DFT results

alpha-cristobalite SiO2 (101) surface carrying 4.9 × 10¹⁴ single silanols/cm², band of the antisymmetric deformation of CH3 bonded to Si (6 modes per cell) at the reacting site before the step O-SiMe3* + SiH2(NEt2)2 → O-SiH2(NEt2)* + SiMe3(NEt2) (earlier: SiMe3(NMe2) binds at O-H and loses NMe2 as HNMe2), 1.6 nm² cell | DFT (PBEsol) (remark: such values missed their lab check in r2SCAN+rVV10) | harmonic wavenumber (intensity-weighted mean): 1388 cm-1